Computed values

| Formula | Space group | Case | Theory | Remark | Result |
|---|---|---|---|---|---|
| Cd₂Hg₂S₂SeTe | R3m | superlattice with 1/1 periodicity | vdW-DF3-opt2 | - | volume 29.1 Å³/atom |
| Ge₂HfNi₂Si₂Zr | Pm | superlattice with 2/2 periodicity | DFT (r2SCAN) | - | volume 15.5 Å³/atom |
| MgS₂Se₂Sr₃ | P4mm | superlattice with 4/4 periodicity | DFT (r2SCAN) | - | density 3.899 g/cm³; mean distance to the nearest neighbour 2.861 Å; lattice constant a 4.274 Å; lattice constant c 23.74 Å; mean distance from S to its 6 nearest neighbours 2.981 Å; mean distance from Se to its 6 nearest neighbours 3.029 Å |
| HfS₈Sn₂Zr | P2/m | superlattice with 1/1 periodicity | BEEF-vdW | doubtful: it includes the strain energy of another functional's geometry | energy of formation -0.96 eV/atom |
| CoMo₂Ni | Pmm2 | - | DFT (r2SCAN) | - | lattice constant a 2.616 Å; lattice constant b 4.230 Å; lattice constant c 4.608 Å; density 10.08 g/cm³; mean distance to the nearest neighbour 2.577 Å; mean distance from Ni to its 12 nearest neighbours 2.613 Å |
| RuSiTe₄ | P2₁/c | superlattice with 1/1 periodicity | DFT (LDA) | - | density of states within about 0.4 eV of the Fermi level 0.417 states/eV per atom |
| Ni3GaTe2 | - | sheet | r2SCAN+D3(BJ) | - | work function 4.35 eV |
| Cu₂O₄ScTl | P-3m1 | superlattice with 1/1 periodicity | DFT (r2SCAN) | - | volume 14.0 Å³/atom |
| Ga₂SSe₂ | I4₁md | - | DFT-PBEsol | - | volume 27.4 Å³/atom |
| AuGaHf | F-43m | - | hybrid DFT (HSE06) | - | calculated band gap 0.85 eV |
| HfSe₂Te₆Ti₂Zr | Pm | superlattice with 1/1 periodicity | r2SCAN+rVV10 | doubtful: it includes the strain energy of another functional's geometry | energy of formation -1.03 eV/atom |
| GePtTe | P2₁3 | - | DFT-PBEsol | doubtful: the gap is so narrow that the bands may be inverted | mean electron mass 1.04 m_e |
| NiSiV | P6₃/mmc | - | WC | - | density of states within about 0.4 eV of the Fermi level 0.982 states/eV per atom |
| Zn3Co | I4/mmm | - | MACE-MPA-0 (machine-learned potential) | - | volume 13.0 Å³/atom |
| HfMn₂Ta | P4/mmm | - | PBEsol+SOC | - | calculated band gap 0.00 eV |
| InNb₃ | Pm-3n | - | DFT (r2SCAN) | - | density of states within about 0.4 eV of the Fermi level 1.265 states/eV per atom |
| LaRuGe | P4/nmm | - | DFT-PBEsol | - | elastic constant C33 98.86 GPa; elastic constant C44 18.78 GPa; Poisson's ratio (Hill average) 0.295; longitudinal speed of sound in a polycrystal 4.012 km/s; transverse speed of sound in a polycrystal 2.162 km/s; elastic Debye temperature 258.8 K |
| Cu₄GeS₃Se₃Ti | Cm | superlattice with 1/1 periodicity | DFT-PBEsol | doubtful: the gap is so narrow that the bands may be crossed or inverted | calculated band gap 0.05 eV |
| AgAlCo₂ | P4/mmm | - | PBEsol+SOC | - | density of states within about 0.4 eV of the Fermi level 1.148 states/eV per atom; largest spin moment on one atom 1.076 μB; largest orbital moment on one atom, in size 0.084 μB |
| CuAgO3 | P2 | 2 + 2 superlattice | MACE-MPA-0+D3(BJ) (machine-learned potential) | - | volume 11.4 Å³/atom |
| CoCuMo₂ | Pmm2 | - | TM | - | density of states within about 0.4 eV of the Fermi level 0.788 states/eV per atom |
| BiSbSe₂Te₂ | C2/m | superlattice with 2/2 periodicity | DFT-PBEsol | - | energy of formation -0.16 eV/atom |
| VB | Pnma | - | PBEsol+DMFT | - | largest lasting moment of a d shell in the paramagnet 0.000 μB; largest instantaneous moment of a d shell 1.764 μB; mass enhancement of the quasiparticles 1.176 |
| Ge₅Pb | P2₁/m | - | DFT (r2SCAN) | - | density of states within about 0.4 eV of the Fermi level 0.079 states/eV per atom |